Simulation summary

famatinite Cu3SbS4 (space group I-42m) by HSE06+D3 => calculated E_gap 0.88 eV; vs experimental value: band gap = 0.74 eV (famatinite, 298 K)
Zn8Be8Ge15OsN32 (space group P-4), (110) slab by DFT (r2SCAN) => surface energy γ 1.90 J/m^2
Mg8InTe6Se3 (space group P1) by HSEsol => calculated E_gap 1.31 eV
Cu2WO4 (space group C2/c) by r2SCAN+U+rVV10 => bulk modulus K 76 GPa
zincblende ScP by G0W0 from r2SCAN => quasi-particle gap from single-shot GW 2.60 eV; vs experimental value: ScP (Fm-3m): band gap = 1.1 eV (p to d gap)
Ca8Zn2Zr3O16 (space group C2/m) by DFT (r2SCAN) => volume 13.7 Å³/atom
CdP2O6N2H6 (space group P-3) by r2SCAN+D4 => calculated E_gap 5.18 eV
RbLaYPt6 (space group P-3m1) by DFT (r2SCAN) => enthalpy of formation -0.86 eV atom⁻¹
Bi2MgS4 (space group Fd-3m) by G0W0 with the Wannier-Mott model (from r2SCAN) (remark: with the binding by the Wannier-Mott model) => lowest direct exciton energy (G0W0+BSE) 2.94 eV
ZrVIr (space group Amm2), (111) slab by DFT (r2SCAN) => surface energy γ 2.60 J/m^2
HfZr3Sn4O12 (space group P1) by DFT (r2SCAN) => enthalpy of formation -2.77 eV atom⁻¹
Rh2Bi (space group Fm-3m) by DFT (r2SCAN) => mass per unit volume 11.81 g cm⁻³, energy above the lowest-energy combination of other phases 215 meV atom⁻¹, cohesive energy per atom 4.30 eV atom⁻¹, total density of states (TDOS) at EF 0.46 per eV per atom
Sc2SiSb (space group Cmcm) by DFT (r2SCAN) => modulus of rigidity (G) 49 GPa, Young's modulus E 122 GPa
Rb2ZnZrSeS3 (space group Cm) by DFT (r2SCAN) => net magnetization 0.00 μB/atom
Ti2Au (space group I4/mmm), (105) slab by DFT (r2SCAN) => vacuum work function 4.03 eV
TlRhGeSeS3 (space group R-3) by an optimally tuned hybrid with spin-orbit coupling => calculated E_gap 1.74 eV
Sr2CaNi4 (space group R-3m) by r2SCAN+rVV10 => enthalpy of formation 0.00 eV atom⁻¹
Ca2(O2)(OH)2 (space group R-3m) by hybrid DFT (HSE06) => calculated E_gap 4.92 eV
ZnFe2(SeO4)4 (space group P-1), (001) slab by DFT (r2SCAN) => r2SCAN Ead(NO) 3.28 eV
TaNi13Pd2Al4 (space group C2/m) by DFT (r2SCAN) => modulus of rigidity (G) 92 GPa, Young's modulus E 240 GPa
Ca3AuV12O32 (space group P1) by hybrid DFT (HSE06) => volume 13.8 Å³/atom
Co5Sn11Ru3Te13 (space group P-1) by DFT (r2SCAN) => mass per unit volume 7.50 g cm⁻³, energy above the lowest-energy combination of other phases 22 meV atom⁻¹, cohesive energy per atom 3.60 eV atom⁻¹, total density of states (TDOS) at EF 0.28 per eV per atom
Ti5Ru6Sb3 (space group R3m) by DFT (r2SCAN) => net magnetization 0.00 μB/atom
Bi5Cu6Au(P2Se6)6 (space group C2) by r2SCAN+D4 => net magnetization 0.00 μB/atom
K2SnSe2S (space group C2/m) by r2SCAN+rVV10 => volume 32.2 Å³/atom
HoGeTe3 (space group R-3) by r2SCAN+rVV10 => modulus of rigidity (G) 16 GPa, Young's modulus E 39 GPa
AgZnBeAlTe4 (space group I-4) by r2SCAN+rVV10 => bulk modulus K 54 GPa
ThSiC2 (space group P212121) by hybrid DFT (HSE06) => calculated minimum direct energy gap 1.51 eV, calculated Eg^SOC 1.10 eV
Pt3Te (space group R-3), (0001) slab by r2SCAN+D4 => vacuum work function 4.10 eV
V2O5 (space group C2/m), scheme: MBD-FI, parts: layers by HSE06+TS (on r2SCAN+D4's structures) => E_exf (HSE06+TS) 29.0 meV Å⁻²
CuAl2VN4 (space group I-42m), (110) slab by DFT (r2SCAN) => surface energy γ 1.93 J/m^2
Hf2ReCo (space group Fm-3m) by DFT (r2SCAN) => enthalpy of formation -0.41 eV atom⁻¹